First-principles data

crystal, case, method, remark, forward energy barrier [eV], energy of the transition state relative to the final state [eV], "reaction energy, ΔE [eV]"
an O vacancy near the interface of SiO2 on the polar faces of Al0.25Ga0.75N, "1.0 Å into the amorphous SiO2 from interface 1, the metal face, (0001), of Al0.25Ga0.75N against SiO2, total charge +2, reaction: H in the O vacancy + H on a nearby anion → the vacancy + H2", r2SCAN, one path at one site in one model; the H2 is bound to the site; not checked against measurements, 0.81, 0.04, 0.77